{"compound": "SnPd", "space_group": "Pnma", "method": "BEEF-vdW", "DOS within ~0.2 eV of EF [states/eV per atom]": 0.272}
{"compound": "Ag2 Ba3 Bi4", "space_group": "C2/m, #12", "system": "keeping the Ba3Ag2Sb4 lattice", "method": "HSE06 hybrid DFT", "remark": "doubtful: a control may not isolate what it is meant to, or may not be quite as described", "DOS within ~0.2 eV of EF [states/eV per atom]": 0.132}
{"compound": "MnCoSb3", "space_group": "Cmmm", "method": "rev-vdW-DF2", "DOS within ~0.2 eV of EF [states/eV per atom]": 0.663, "spin polarization near the Fermi level [%]": -35.32, "highest spin moment of any atom [μB]": 3.332}
{"compound": "N1 Sn1 Ti2", "space_group": "P6_3/mmc, #194", "system": "(0001)-plane biaxial strain: +1%", "method": "r2SCAN meta-GGA", "DOS within ~0.2 eV of EF [states/eV per atom]": 0.708, "ΔE vs. the undeformed cell [meV per atom]": 1.716, "average in-plane stress (tensile positive) [GPa]": 2.362}
{"compound": "Ga2 La1 Pt2", "space_group": "P4/nmm, #129", "method": "r2SCAN meta-GGA", "DOS within ~0.2 eV of EF [states/eV per atom]": 0.684}
{"compound": "Ag3 Ge1 La3 Si2", "space_group": "P-62m, #189", "system": "keeping the Gd3Ag3Si2Ge lattice", "method": "DFT (PBEsol)", "DOS within ~0.2 eV of EF [states/eV per atom]": 0.222, "isotropic shear modulus μ (Hill approximation) [GPa]": 45.80, "aggregate Young's modulus Y (VRH) [GPa]": 122.2, "elastic stiffness constant C11 [GPa]": 152.9, "elastic stiffness constant C12 [GPa]": 86.75, "elastic stiffness constant C13 [GPa]": 116.4}
{"compound": "Mo1 Ta7", "space_group": "R-3m, #166", "system": "+1.2% [1-100] uniaxial strain", "method": "DFT (PBEsol)", "DOS within ~0.2 eV of EF [states/eV per atom]": 1.134, "ΔE vs. the undeformed cell [meV per atom]": 1.431, "axial stress under uniaxial loading (tensile positive) [GPa]": 2.292}
{"compound": "In3As2Sb", "space_group": "Immm", "system": "+3% biaxial strain in the (001) plane", "method": "DFT (PBEsol)", "DOS within ~0.2 eV of EF [states/eV per atom]": 0.581, "ΔE vs. the undeformed cell [meV per atom]": 10.45, "average in-plane stress (tensile positive) [GPa]": 2.283}
{"compound": "Au3 Co3 Sn2", "space_group": "P-4m2, #115", "method": "HSE06 hybrid DFT", "DOS within ~0.2 eV of EF [states/eV per atom]": 0.210, "spin polarization near the Fermi level [%]": 8.72, "highest spin moment of any atom [μB]": 1.961}
{"compound": "Ti4PbSb", "space_group": "P-6m2", "method": "DFT (PBEsol)", "DOS within ~0.2 eV of EF [states/eV per atom]": 1.154}
{"compound": "Mg1 Zn1 Zr1", "space_group": "P4/nmm, #129", "system": "keeping the MgZrAg lattice", "method": "HSE06 hybrid DFT", "DOS within ~0.2 eV of EF [states/eV per atom]": 0.550}
{"compound": "Mn1 Ni1 Sc2", "space_group": "P4/mmm, #123", "method": "HSE06 hybrid DFT", "DOS within ~0.2 eV of EF [states/eV per atom]": 0.511, "spin polarization near the Fermi level [%]": 7.24, "highest spin moment of any atom [μB]": 4.348}
{"compound": "Cr1 Mo2 N1", "space_group": "P6_3/mmc, #194", "method": "optPBE-vdW", "DOS within ~0.2 eV of EF [states/eV per atom]": 1.016, "spin polarization near the Fermi level [%]": 0.19, "highest spin moment of any atom [μB]": 2.299}
{"compound": "Ag3 Rh1 Sr4", "space_group": "R-3m, #166", "method": "HSE06 hybrid DFT", "DOS within ~0.2 eV of EF [states/eV per atom]": 0.458, "isotropic shear modulus μ (Hill approximation) [GPa]": 14.94, "aggregate Young's modulus Y (VRH) [GPa]": 38.68, "elastic stiffness constant C11 [GPa]": 49.07, "elastic stiffness constant C12 [GPa]": 24.00, "elastic stiffness constant C13 [GPa]": 20.01}
{"compound": "TaSe2", "space_group": "R-3m", "method": "HSE06+D3(BJ)", "DOS within ~0.2 eV of EF [states/eV per atom]": 0.426, "⟨vF⟩ [10⁵ m/s]": 6.268}
{"compound": "MnP-type iridium monosilicide", "space_group": "Pnma, #62", "system": "ε_biax = +1.5% in the (001) plane, all other strains zero", "method": "DFT (PBEsol)", "DOS within ~0.2 eV of EF [states/eV per atom]": 0.463, "ΔE vs. the undeformed cell [meV per atom]": 10.07, "average in-plane stress (tensile positive) [GPa]": 7.469}